DFT results

tetrarooseveltite (BiAsO₄), temperature: 900, bands: hse06, carriers: electrons, doping: 19 / AMSET without the carriers' screening of phonons (r2SCAN's bands fitted to HSE06's, with spin-orbit coupling) / Seebeck coefficient with 10¹⁹ electrons per cm³ at 900 K by AMSET -499 μV/K / peak power factor with electrons at 900 K by AMSET 4.7 μW/(cm K²) / peak power factor with electrons at 900 K by AMSET along the best axis 5.8 μW/(cm K²) / ratio of the best axis's peak power factor with electrons at 900 K by AMSET to the worst axis's at that doping 2.4 / peak figure of merit with electrons at 900 K for an assumed lattice 0.35
Bi2MoO6 in Pca21, temperature: 900, bands: hse06, carriers: electrons, doping: 19 / AMSET without the carriers' screening of phonons (r2SCAN's bands fitted to HSE06's, with spin-orbit coupling) / Seebeck coefficient with 10¹⁹ electrons per cm³ at 900 K by AMSET -508 μV/K / peak power factor with electrons at 900 K by AMSET 1.2 μW/(cm K²) / peak power factor with electrons at 900 K by AMSET along the best axis 3.0 μW/(cm K²) / ratio of the best axis's peak power factor with electrons at 900 K by AMSET to the worst axis's at that doping 37.8 / peak figure of merit with electrons at 900 K for an assumed lattice 0.10
AcAs in Fm3̄m, temperature: 900, bands: hse06, carriers: electrons, doping: 19 / AMSET without the carriers' screening of phonons (r2SCAN's bands fitted to HSE06's, with spin-orbit coupling) / Seebeck coefficient with 10¹⁹ electrons per cm³ at 900 K by AMSET -164 μV/K / peak power factor with electrons at 900 K by AMSET 23.4 μW/(cm K²) / peak power factor with electrons at 900 K by AMSET along the best axis 23.4 μW/(cm K²) / ratio of the best axis's peak power factor with electrons at 900 K by AMSET to the worst axis's at that doping 1.0 / peak figure of merit with electrons at 900 K for an assumed lattice 0.80
MgZnAsI in P3̄m1, temperature: 900, carriers: electrons, doping: 19 / AMSET, without screening, in r2SCAN with spin-orbit coupling / Seebeck coefficient with 10¹⁹ electrons per cm³ at 900 K by AMSET -488 μV/K
CsCu₃O₂ in P3̄m1, temperature: 900, bands: hse06, carriers: electrons, doping: 19 / AMSET without the carriers' screening of phonons (r2SCAN's bands fitted to HSE06's, with spin-orbit coupling) / Seebeck coefficient with 10¹⁹ electrons per cm³ at 900 K by AMSET -548 μV/K / peak power factor with electrons at 900 K by AMSET 7.4 μW/(cm K²) / peak power factor with electrons at 900 K by AMSET along the best axis 8.1 μW/(cm K²) / ratio of the best axis's peak power factor with electrons at 900 K by AMSET to the worst axis's at that doping 1.1 / peak figure of merit with electrons at 900 K for an assumed lattice 0.51
Ca6CBi2 in Fm-3m, temperature: 900, bands: hse06, carriers: electrons, doping: 19 / AMSET without the carriers' screening of phonons (r2SCAN's bands fitted to HSE06's, with spin-orbit coupling) / Seebeck coefficient with 10¹⁹ electrons per cm³ at 900 K by AMSET -375 μV/K / peak power factor with electrons at 900 K by AMSET 36.0 μW/(cm K²) / peak power factor with electrons at 900 K by AMSET along the best axis 36.0 μW/(cm K²) / ratio of the best axis's peak power factor with electrons at 900 K by AMSET to the worst axis's at that doping 1.0 / peak figure of merit with electrons at 900 K for an assumed lattice 0.85
Ag₂HfO₃ in R3c, temperature: 900, bands: hse06, carriers: electrons, doping: 19 / AMSET without the carriers' screening of phonons (r2SCAN's bands fitted to HSE06's, with spin-orbit coupling) / Seebeck coefficient with 10¹⁹ electrons per cm³ at 900 K by AMSET -388 μV/K / peak power factor with electrons at 900 K by AMSET 4.7 μW/(cm K²) / peak power factor with electrons at 900 K by AMSET along the best axis 10.3 μW/(cm K²) / ratio of the best axis's peak power factor with electrons at 900 K by AMSET to the worst axis's at that doping 5.4 / peak figure of merit with electrons at 900 K for an assumed lattice 0.32
GaRh₃O₆ in Pc, temperature: 900, bands: hse06, carriers: electrons, doping: 19 / AMSET without the carriers' screening of phonons (r2SCAN's bands fitted to HSE06's, with spin-orbit coupling) / Seebeck coefficient with 10¹⁹ electrons per cm³ at 900 K by AMSET -618 μV/K / peak power factor with electrons at 900 K by AMSET 16.9 μW/(cm K²) / peak power factor with electrons at 900 K by AMSET along the best axis 19.5 μW/(cm K²) / ratio of the best axis's peak power factor with electrons at 900 K by AMSET to the worst axis's at that doping 1.6 / peak figure of merit with electrons at 900 K for an assumed lattice 1.02
sulvanite Cu3NbTe4 in P-43m, temperature: 900, bands: hse06, carriers: electrons, doping: 19 / AMSET without the carriers' screening of phonons (r2SCAN's bands fitted to HSE06's, with spin-orbit coupling) / Seebeck coefficient with 10¹⁹ electrons per cm³ at 900 K by AMSET -542 μV/K / peak power factor with electrons at 900 K by AMSET 35.1 μW/(cm K²) / peak power factor with electrons at 900 K by AMSET along the best axis 35.1 μW/(cm K²) / ratio of the best axis's peak power factor with electrons at 900 K by AMSET to the worst axis's at that doping 1.0 / peak figure of merit with electrons at 900 K for an assumed lattice 1.92
rock-salt LaP, temperature: 900, bands: hse06, carriers: electrons, doping: 19 / AMSET without the carriers' screening of phonons (r2SCAN's bands fitted to HSE06's, with spin-orbit coupling) / Seebeck coefficient with 10¹⁹ electrons per cm³ at 900 K by AMSET -101 μV/K / peak power factor with electrons at 900 K by AMSET 31.8 μW/(cm K²) / peak power factor with electrons at 900 K by AMSET along the best axis 31.8 μW/(cm K²) / ratio of the best axis's peak power factor with electrons at 900 K by AMSET to the worst axis's at that doping 1.0 / peak figure of merit with electrons at 900 K for an assumed lattice 0.64
MoO₃ in I23, temperature: 900, bands: hse06, carriers: electrons, doping: 19 / AMSET without the carriers' screening of phonons (r2SCAN's bands fitted to HSE06's, with spin-orbit coupling) / Seebeck coefficient with 10¹⁹ electrons per cm³ at 900 K by AMSET -388 μV/K / peak power factor with electrons at 900 K by AMSET 11.8 μW/(cm K²) / peak power factor with electrons at 900 K by AMSET along the best axis 11.8 μW/(cm K²) / ratio of the best axis's peak power factor with electrons at 900 K by AMSET to the worst axis's at that doping 1.0 / peak figure of merit with electrons at 900 K for an assumed lattice 0.48
Cu3TaTe4 in P-43m, temperature: 900, bands: hse06, carriers: electrons, doping: 19 / AMSET without the carriers' screening of phonons (r2SCAN's bands fitted to HSE06's, with spin-orbit coupling) / Seebeck coefficient with 10¹⁹ electrons per cm³ at 900 K by AMSET -544 μV/K / peak power factor with electrons at 900 K by AMSET 41.5 μW/(cm K²) / peak power factor with electrons at 900 K by AMSET along the best axis 41.5 μW/(cm K²) / ratio of the best axis's peak power factor with electrons at 900 K by AMSET to the worst axis's at that doping 1.0 / peak figure of merit with electrons at 900 K for an assumed lattice 2.14
IrGaSi in Aea2, temperature: 900, bands: hse06, carriers: electrons, doping: 19 / AMSET without the carriers' screening of phonons (r2SCAN's bands fitted to HSE06's, with spin-orbit coupling) / Seebeck coefficient with 10¹⁹ electrons per cm³ at 900 K by AMSET -484 μV/K / peak power factor with electrons at 900 K by AMSET 24.1 μW/(cm K²) / peak power factor with electrons at 900 K by AMSET along the best axis 34.0 μW/(cm K²) / ratio of the best axis's peak power factor with electrons at 900 K by AMSET to the worst axis's at that doping 4.1 / peak figure of merit with electrons at 900 K for an assumed lattice 1.27
CuInHfS₃ in Cmcm, temperature: 900, bands: hse06, carriers: electrons, doping: 19 / AMSET without the carriers' screening of phonons (r2SCAN's bands fitted to HSE06's, with spin-orbit coupling) / Seebeck coefficient with 10¹⁹ electrons per cm³ at 900 K by AMSET -564 μV/K / peak power factor with electrons at 900 K by AMSET 17.8 μW/(cm K²) / peak power factor with electrons at 900 K by AMSET along the best axis 48.9 μW/(cm K²) / ratio of the best axis's peak power factor with electrons at 900 K by AMSET to the worst axis's at that doping 41.4 / peak figure of merit with electrons at 900 K for an assumed lattice 0.99